DFT results

r²SCAN+rVV10 run on Cd2Pb2As3P (C2, No. 5) (remark: the crystal is unstable) finished: energy to give off solid Cd = -1.3 eV per Cd atom
r²SCAN+rVV10 run on Cd2Pb2Sb3P (C2, No. 5) (remark: the crystal is unstable) finished: energy to give off solid Cd = -0.57 eV per Cd atom